Computed values

Calculations on the gas-phase dissociative ionization e⁻ + Se(SiMe3)F → SeF⁺ + SiMe3 + 2 e⁻ with PBE0-D3(BJ)//ωB97X-D3(BJ) (remark: not checked against measurements) yield a thermochemical threshold at 0 K of 13.07 eV. With ωB97M-V//ωB97X-D3(BJ), we obtain for the gas-phase dissociative ionization e⁻ + MoOCl(NMe2) → MoO(NMe2) + Cl⁺ + 2 e⁻ (remark: not checked against measurements; a ground state's spin is unsure) a thermochemical threshold at 0 K of 17.47 eV. With B2GP-PLYP-D3(BJ)//ωB97X-D3(BJ), we obtain for the gas-phase dissociative ionization e⁻ + SnCl4(NHMe2) → SnCl3(NHMe2)⁺ + Cl + 2 e⁻ (remark: not checked against measurements) a thermochemical threshold at 0 K of 9.99 eV. Calculations on the gas-phase dissociative ionization e⁻ + SiMe2(OMe) → SiMe(OMe) + CH3⁺ + 2 e⁻ with r2SCAN-D4//ωB97X-D3(BJ) (remark: not checked against measurements) yield a thermochemical threshold at 0 K of 12.44 eV. Calculations on the gas-phase ion-pair formation e⁻ + GeF4(NMe3) → GeF4⁻ + NMe3⁺ + e⁻ with r2SCAN-D4//ωB97X-D3(BJ) (remark: not checked against measurements) yield a thermochemical threshold at 0 K of 6.94 eV. With CCSD(T)//ωB97X-D3(BJ), we obtain for the gas-phase dissociative ionization e⁻ + MoO2F2 → MoOF2⁺ + O + 2 e⁻ (remark: not checked against measurements; some of this molecule's thresholds have a large triples correction) a thermochemical threshold at 0 K of 15.97 eV. Calculations on the gas-phase dissociative ionization e⁻ + n-Si4H10 → Si2H5⁺ + Si2H5 + 2 e⁻ (parent molecule: tetrasilane) with ωB97M-V//ωB97X-D3(BJ) (remark: not checked against measurements) yield a thermochemical threshold at 0 K of 10.68 eV. With r2SCAN-D4//ωB97X-D3(BJ), we obtain for the gas-phase dissociative ionization e⁻ + HfEtCl2 → HfEtCl⁺ (rearranged) + Cl + 2 e⁻ (remark: not checked against measurements) a thermochemical threshold at 0 K of 11.81 eV.